First-principles data

## indium phosphide in F-43m, interstitial Li at the In core of the perfect 60° dislocation, Burgers vector 1/2⟨110⟩, line along ⟨110⟩, glide plane (111), core structure: glide set, with a 5/7 ring and a single period, one defect per 16.7 Å of line
DFT (r2SCAN) results
nearest-neighbor distance of Li at the dislocation core, charge state +1: 2.50 angstrom
Löwdin Q(Li), core site, charge state +1: 0.75 e
distance from the dislocation core center to the most stable site, q = +1: 6.7 angstrom
percentage excess in Voronoi volume, in the pristine core, at its preferred site in charge state +1: -3.8 %